At the DFT (r2SCAN) level, NbVRh2 (P4/mmm) shows an average QTAIM atomic volume of Nb of 13.2 Å3, an average QTAIM atomic volume of V of 10.4 Å3 and an average QTAIM atomic volume of Rh of 17.7 Å3.
At the r2SCAN+U+rVV10 level, V2AtCl5 (Pm) shows an average QTAIM atomic volume of V of 9.6 Å3, an average QTAIM atomic volume of At of 45.4 Å3 and an average QTAIM atomic volume of Cl of 30.3 Å3.
At the DFT (r2SCAN) level, RbNiNpS4 (P21/m) shows an average QTAIM atomic volume of Rb of 27.7 Å3, an average QTAIM atomic volume of Ni of 11.8 Å3, an average QTAIM atomic volume of Np of 18.5 Å3 and an average QTAIM atomic volume of S of 27.3 Å3.
According to DFT (r2SCAN), Ti2Pd3In (P-3m1) has an average QTAIM atomic volume of Ti of 10.2 Å3, an average QTAIM atomic volume of Pd of 20.0 Å3 and an average QTAIM atomic volume of In of 17.3 Å3.
At the r2SCAN+U level, Ca5Co3Si4O16 (P-1) shows an average QTAIM atomic volume of Ca of 12.0 Å3, an average QTAIM atomic volume of Co of 10.0 Å3, an average QTAIM atomic volume of Si of 2.9 Å3 and an average QTAIM atomic volume of O of 15.7 Å3.
According to DFT (r2SCAN), Mo2CoRh (Pmmm) has an average QTAIM atomic volume of Mo of 13.8 Å3, an average QTAIM atomic volume of Co of 11.9 Å3 and an average QTAIM atomic volume of Rh of 15.9 Å3.
According to r2SCAN+rVV10, C8H5FeNO2S (P21/m) has an average QTAIM atomic volume of N of 17.1 Å3, an average QTAIM atomic volume of H of 5.9 Å3, an average QTAIM atomic volume of Fe of 8.9 Å3, an average QTAIM atomic volume of C of 10.3 Å3, an average QTAIM atomic volume of O of 19.5 Å3 and an average QTAIM atomic volume of S of 32.8 Å3.
At the DFT (r2SCAN) level, HfZr2Co (Cmcm) shows an average QTAIM atomic volume of Hf of 20.0 Å3, an average QTAIM atomic volume of Zr of 19.0 Å3 and an average QTAIM atomic volume of Co of 20.6 Å3.
According to DFT (r2SCAN), V2Zn (P21/m) has an average QTAIM atomic volume of V of 13.1 Å3 and an average QTAIM atomic volume of Zn of 15.4 Å3.
According to DFT (r2SCAN), FrTe2O6 (R-3m) has an average QTAIM atomic volume of Fr of 38.2 Å3, an average QTAIM atomic volume of Te of 9.6 Å3 and an average QTAIM atomic volume of O of 14.3 Å3.
According to DFT (r2SCAN), SrMoN3 (P1) has an average QTAIM atomic volume of Sr of 16.8 Å3, an average QTAIM atomic volume of Mo of 11.3 Å3 and an average QTAIM atomic volume of N of 14.5 Å3.
According to DFT (r2SCAN), Sr2Ni3 (Cmce) has an average QTAIM atomic volume of Sr of 19.4 Å3 and an average QTAIM atomic volume of Ni of 20.5 Å3.